Compound & System & Functional & Remark & Result \\
\hline
amorphous Ga-Zn oxide (Ga:Zn = 5:1) & Ga atom (neighbours O at 1.83, 1.87, 1.97, 1.99 and 2.03 Å; nearest metal Ga at 2.92 Å; 2.38 Å from the defect) at interstitial H (charge +1; as a hydroxyl; nearest metals Ga at 2.3 Å, Ga at 2.4 Å, Ga at 2.5 Å, Ga at 2.6 Å and Ga at 3.4 Å) & r²SCAN ΔSCF & not checked against measurements; a learned potential made the glass; includes a lasting rearrangement of the glass; without the cell's charged background, about 0.2 eV higher per unit of positive charge & core-level Ga 2p binding-energy shift (relative to its element's mean in the defect-free film) 0.18 eV \\
amorphous InGaZnO_x (In/Ga/Zn molar ratio 2/3/1) & Ga atom (neighbours O at 1.86, 1.89, 2.01 and 2.17 Å; H at 1.62 Å; nearest metal In at 3.28 Å; 1.62 Å from the defect) at an O vacancy holding one H (charge -1; as H on metal; the missing O was bonded to 2 In and 2 Ga; nearest metals Ga at 1.8 Å, In at 2.4 Å, Ga at 2.5 Å, In at 3.1 Å and In at 3.3 Å) & HSE06 ΔSCF on r²SCAN geometries & not checked against measurements; a learned potential made the glass; it may ionize in a larger cell; metals trap two of the electrons, and in HSE06 such forms are almost never as stable as charge +1; without the cell's charged background, about 0.2 eV higher per unit of positive charge & core-level Ga 2p binding-energy shift (relative to its element's mean in the defect-free film) 0.15 eV \\
amorphous InGaZnO_x (In/Ga/Zn molar ratio 3/1/1) & Ga atom (neighbours O at 1.83, 1.84, 1.92 and 2.01 Å; H at 1.79 Å; nearest metal Ga at 2.99 Å; 1.79 Å from the defect) at an O vacancy with one H 2.1 Å away (charge -1; as H on metal; the missing O was bonded to 1 In and 3 Zn; the metals nearest to the vacant site are Zn at 1.6 Å, Zn at 1.9 Å, In at 2.0 Å, Zn at 2.7 Å and Zn at 3.3 Å) & HSE06 ΔSCF on r²SCAN geometries & not checked against measurements; a learned potential made the glass; it may ionize in a larger cell; metals trap two of the electrons, and in HSE06 such forms are almost never as stable as charge +1; without the cell's charged background, about 0.2 eV higher per unit of positive charge & core-level Ga 2p binding-energy shift (relative to its element's mean in the defect-free film) -0.27 eV \\
amorphous InGaZnO_x (In/Ga/Zn molar ratio 2/1/3) & Ga atom (neighbours O at 1.86, 1.89, 1.89 and 1.93 Å; H at 1.82 Å; nearest metal Zn at 2.87 Å; 1.82 Å from the defect) at an O vacancy with two H 3.6 and 3.9 Å away (charge +2; as one H on metal and a hydroxyl; the missing O was bonded to 1 In and 3 Zn; the metals nearest to the vacant site are Zn at 1.7 Å, Zn at 2.2 Å, Zn at 2.2 Å, In at 2.5 Å and Zn at 3.0 Å) & HSE06 ΔSCF on r²SCAN geometries & not checked against measurements; a learned potential made the glass; without the cell's charged background, about 0.2 eV higher per unit of positive charge & core-level Ga 2p binding-energy shift (relative to its element's mean in the defect-free film) -0.05 eV \\
pseudomorphic Al0.25Ga0.75N on GaN(0001) & Ga atom (bonded to 4 N at 1.93 to 1.96 Å; 2.4 Å from the defect's centre; 3.5 Å into the GaN from the interface at the Ga face (0001) of GaN) at interstitial H (charge +1; 5.0 Å into the GaN from the interface at the Ga face (0001) of GaN) in a stack & r²SCAN ΔSCF on HSE06 geometries & atoms' shifts narrowly missed their lab check; one small model of the interface; the alloy is an ordered stand-in & core-level Ga 2p binding-energy shift (relative to the same atom without the defect) 0.40 eV \\
indium gallium oxide (amorphous, 2 In per 1 Ga) & Ga atom (with a share of the trapped electrons; neighbours O at 1.90, 1.97 and 1.97 Å; nearest metal In at 3.06 Å; 1.5 Å from the defect) at an O vacancy (charge 0; the missing O was bonded to 2 In and 1 Ga; nearest metals Ga at 1.5 Å, In at 1.9 Å, In at 2.4 Å, In at 3.2 Å and Ga at 3.3 Å) & r²SCAN ΔSCF & not checked against measurements; a learned potential made the glass & core-level Ga 2p binding-energy shift (relative to its element's mean in the defect-free film) -0.37 eV \\
gallium zinc oxide (amorphous, 2 Ga per 1 Zn) & Ga atom (with a share of the trapped electrons; neighbours O at 1.88 and 2.14 Å; H at 1.61 Å; nearest metal Zn at 2.46 Å; 1.19 Å from the defect) at an O vacancy with one H 2.2 Å away (charge -1; as H on metal; the missing O was bonded to 2 Ga and 1 Zn; the metals nearest to the vacant site are Ga at 1.2 Å, Zn at 1.9 Å, Ga at 2.4 Å, Ga at 2.7 Å and Zn at 3.1 Å) & LAK ΔSCF on r²SCAN geometries & not checked against measurements; a learned potential made the glass; metals trap two of the electrons; without the cell's charged background, about 0.2 eV higher per unit of positive charge & core-level Ga 2p binding-energy shift (relative to its element's mean in the defect-free film) -0.58 eV \\
indium gallium oxide (amorphous, 1 In per 1 Ga) & Ga atom (neighbours O at 1.85, 1.85 and 1.92 Å; H at 1.54 Å; nearest metal In at 3.04 Å; 1.54 Å from the defect) at interstitial H (charge -1; as H on metal; nearest metals Ga at 1.5 Å, Ga at 2.6 Å, Ga at 2.9 Å, In at 2.9 Å and Ga at 3.0 Å) & r²SCAN ΔSCF & not checked against measurements; a learned potential made the glass; usually not the lowest form at this charge; includes a lasting rearrangement of the glass; without the cell's charged background, about 0.2 eV higher per unit of positive charge & core-level Ga 2p binding-energy shift (relative to its element's mean in the defect-free film) -0.41 eV \\